Calculated properties

reaction NiCp2* → Ni(cyclo[CCHCHCHCH])(Cp)* + H* on Ni/Si-terminated NiSi(111) precovered with 1.9 (Cp) per nm², surface cell area 1.54 nm² by harmonic transition-state theory on RPBE//rev-vdW-DF2 (remark: any barrier to entering the layer is left out; may be too fast, as any rise to the separated fragments isn't counted) -> log10 of the probability of reaction per impinging gas molecule at 300 °C, provided the layer does not block it -13.8